Calculated properties

Within PET-MAD (a learned potential), the Ir Σ3(112) GB with interstitial H (site 1) and substitutional Si (small-volume site) is found to have a segregation energy per defect of -0.276 eV and an excess volume per unit grain boundary area of 0.979 Å. a Σ3(111) grain boundary in Cu with C in hole 1 and O for its roomy atom and its tight atom taken out, in a 7-fold cell was studied in PET-MAD (a learned potential), where its segregation energy per defect equals -0.253 eV, its grain boundary energy (GBE) equals 0.199 J/m² and its excess volume per unit grain boundary area equals 0.633 Å. Within PET-MAD (a learned potential), the O hop in model A, entry 71 (Si(111)/SiO2 interface, path Si(0)-Si(+2)-NH with NH replacing O, r(Si-Si) = 2.41 Å, θ(Si-O-Si) = 148°) at ε = +1.0% is found to have a formation energy E_f relative to the atom in bulk crystalline Si of -1.72 eV and a site energy difference (final site minus initial site) of 4.00 eV. the P-doped a-Ti0.33Si0.67/Si contact (sample 1, dopant on Si site 1 in plane 5, with 4 Si neighbors) was studied in HSE06 with spin–orbit coupling, where its segregation energy relative to the bulk equals -0.517 eV and its change in electron barrier height (ΔΦ_B,n) equals -1.15 eV. Within PET-MAD (a learned potential, grain ang: 18, relaxed ang: 13), a Σ17(530) W GB (variant 2) with B_i in void 1 plus C_i in void 2 is found to have a segregation energy per defect of -3.41 eV, a grain boundary energy (GBE) of -1.18 J/m² and an excess volume per unit grain boundary area of 0.483 Å. a Σ19(331) grain boundary in Cu with S for its tight atom was studied in LDA (SIESTA, on a learned potential's structure, single-ζ), where its RA product equals 1.016 fΩ m². Within PET-MAD (a learned potential), the O–Si⁴⁺–O hop of H around site 20 (∠Si–O–Si = 136° and 123°) in model A of a thick, rough Si(001)–SiO2 interface at strain ε = -1.5% is found to have a formation energy E_f relative to the atom in bulk crystalline Si of 0.0263 eV and an E_mig of 0.484 eV. Within HSE06 (Psi4), the pathway for AlCl insertion into the H3C-SiH3 bond is found to have a barrier to insertion of 167.23 kJ mol⁻¹, an energy change of the reaction of -74.96 kJ mol⁻¹ and a S–T gap of the attacking species of 269.79 kJ mol⁻¹. Within PET-MAD (a learned potential), B migration along Si²⁺-O-Si⁴⁺ at the Si(001)/SiO2 interface in the +1 charge state (model A, across site 25, Si-O-Si angle 148°) is found to have a formation energy referenced to the atom in crystalline Si and the host in the same charge state of 2.03 eV and an E_mig of 1.19 eV. Within r2SCAN (VASP, unrelaxed), the sulfur atom replacing silicon at film site 1, with 2 titanium and 3 silicon neighbours, in wide sample 3 of an amorphous Ti0.50Si0.50 contact to silicon is found to have a segregation energy relative to the bulk of -1.67 eV and a change in electron barrier height (ΔΦ_B,n) of -0.0695 eV. Si-site In at the junction of amorphous Ti0.50(Si,Ge)0.50 with Si0.5Ge0.5 (sample no. 4, layer 3, site no. 1, local environment: 3 Ge, 1 Si) was studied in HSE06 with spin–orbit coupling, where its segregation energy relative to the bulk equals -0.847 eV and its change in electron barrier height (ΔΦ_B,n) equals 0.260 eV. Within DFT (r2SCAN), a (31-40) Ru GB with O solute occupying the substitutional site with less free volume is found to have a segregation energy per defect of -1.37 eV, a grain boundary energy (GBE) of 1.42 J/m², an excess volume per unit grain boundary area of 0.481 Å and a RA product of 0.9221 fΩ m². the oxygen adlayer formed by exposing Nb(110) to 3 langmuirs of O2 at 350 K was studied in PET-MAD (a learned potential), where its E_ad of the most recently adsorbed O atoms equals -5.06 eV and its ⟨E_ads(O)⟩ equals -5.72 eV. Within MP2 (PySCF), the reaction of two HF with F2(HO)Si-OSiH3 is found to have an activation energy of 0.134 eV and a reaction energy ΔE of -0.033 eV. Within CCSD(T) at the basis limit, the pathway for SiH2 insertion into the H3Si-SiH2CH3 bond is found to have a barrier to insertion of 8.90 kJ mol⁻¹, an energy change of the reaction of -228.72 kJ mol⁻¹ and a S–T gap of the attacking species of 92.14 kJ mol⁻¹. Within r2SCAN (our DFT code, relaxing), a Σ5(210) Cu grain boundary with C at interstitial sites 1 and 2 is found to have a segregation energy per defect of -1.36 eV, a grain boundary energy (GBE) of -2.05 J/m² and an excess volume per unit grain boundary area of 1.18 Å. Within PET-MAD (a learned potential), Ar diffusion via the O–Si⁴⁺–O path around site 5 (∠Si–O–Si = 124° and 117°) in Si(111)/SiO2 interface model A at a strain of -2.4% is found to have a formation energy E_f relative to the atom in bulk crystalline Si of -5.54 eV and a site energy difference (final site minus initial site) of -0.977 eV. Within PET-MAD (a learned potential), O/Rh/Rh/Ru(0001) at -2% strain is found to have an oxygen adsorption energy (θ = 1/4 ML) of -2.86 eV, an adsorption energy E_ads of the O added between 1/4 and 1/2 ML of -2.38 eV, an incremental adsorption energy of O from 1/2 to 1 ML coverage of -1.10 eV and a perpendicular O vibrational frequency at 1/4 ML of 526 1/cm. a (10-12) ruthenium grain boundary with one atom removed from the small-volume site per 3-fold cell was studied in PET-MAD (a learned potential), where its segregation energy per defect equals -0.908 eV, its grain boundary energy (GBE) equals 1.16 J/m² and its excess volume per unit grain boundary area equals 0.185 Å. Within r2SCAN (our DFT code, free layers: 2, k points: 12, layers: 4, vacuum ang: 18), oxygen on a monolayer of Ti on Mo(110) at -1.8% strain is found to have an oxygen adsorption energy (θ = 1/4 ML) of -5.95 eV, an adsorption energy E_ads of the O added between 1/4 and 1/2 ML of -5.35 eV, an incremental adsorption energy of O from 1/2 to 1 ML coverage of -4.54 eV, a work function change at 1/4 ML of -0.14 eV and a perpendicular O vibrational frequency at 1/4 ML of 509 1/cm. Within r2SCAN (VASP, relaxed, spin orbit: False), In for Si in plane 3 (site 4, with 4 Si as neighbours) at a contact of amorphous Ti0.50Si0.50 on Si, sample 3 is found to have a segregation energy relative to the bulk of -1.09 eV, a change in electron barrier height (ΔΦ_B,n) of 0.432 eV and a dopant-induced volume change of 10.5 Å3. Within r2SCAN (our DFT code, on a learned potential's structure), a Σ = 19 (331) grain boundary in Rh with N inserted into cavity 1 is found to have a RA product of 0.6592 fΩ m². a Σ5(310) grain boundary in W with C at interstitial site 1 and H at interstitial site 2 (2-fold supercell) was studied in r2SCAN (our DFT code, on a learned potential's structure, transmission mesh ang: 180), where its RA product equals 1.586 fΩ m². Se for Si in plane 1 (site 1, with 4 Si as neighbours) at a contact of amorphous Ni0.50Si0.50 on Si, sample 3 was studied in a tunnelling model on HSE06 with spin–orbit coupling, where its decimal logarithm of the specific contact resistivity in ohm cm² equals -9.27. O/Be(0001) at +10.5% strain was studied in PET-MAD (a learned potential), where its oxygen adsorption energy (θ = 1/4 ML) equals -5.68 eV, its adsorption energy E_ads of the O added between 1/4 and 1/2 ML equals -6.24 eV, its incremental adsorption energy of O from 1/2 to 1 ML coverage equals -6.53 eV and its perpendicular O vibrational frequency at 1/4 ML equals 346 1/cm. a (11-22) grain boundary in Ru with C at interstitial sites 2 and 3 was studied in r2SCAN (CP2K, on a learned potential's structure), where its RA product equals 0.597 fΩ m². chemisorbed O on 1 ML Al/Ag(111) strained by -4.5% was studied in PET-MAD (a learned potential), where its oxygen adsorption energy (θ = 1/4 ML) equals -5.27 eV, its adsorption energy E_ads of the O added between 1/4 and 1/2 ML equals -5.68 eV, its incremental adsorption energy of O from 1/2 to 1 ML coverage equals -6.37 eV and its perpendicular O vibrational frequency at 1/4 ML equals 420 1/cm. Within a tunnelling model on HSE06 (VASP, unrelaxed), the As-doped a-Ti0.50Si0.50/Si contact (sample 14, dopant on Si site 4 in plane 4, with 4 Si neighbors) is found to have a decimal logarithm of the specific contact resistivity in ohm cm² of -9.52. Within a tunnelling model on r2SCAN (VASP, relaxed), a-Ti0.50(Si,Ge)0.50/Si0.5Ge0.5 (wide contact sample 7, dopant: Ga on Ge, plane 3, site 5, NN: 2 Ge, 2 Si) is found to have a decimal logarithm of the specific contact resistivity in ohm cm² of -9.31. As for Ge in the film (site 5, with 3 Ti and 2 Si as neighbours) at a contact of amorphous Ti0.33(Si,Ge)0.67 on Si0.5Ge0.5, sample 3 was studied in HSE06 with spin–orbit coupling, where its segregation energy relative to the bulk equals -1.33 eV and its change in electron barrier height (ΔΦ_B,n) equals 0.0245 eV. Within a tunnelling model on r2SCAN (VASP, relaxed), the Ga-doped a-Ti0.50Si0.50/Si contact (sample 14, dopant on Si site 1 in plane 3, with 4 Si neighbors) is found to have a decimal logarithm of the specific contact resistivity in ohm cm² of -9.15. the Rh Σ11(113) grain boundary with H at interstitial sites 1 and 2 was studied in LDA (CP2K, on a learned potential's structure), where its RA product equals 0.3394 fΩ m².